Simulation summary

| formula | space group | theory | bulk modulus B [GPa] |
|---|---|---|---|
| Sc2Ba3O6 | I4/mmm, tetragonal | PET-MAD-S 1.6 (machine-learned potential) | 97 |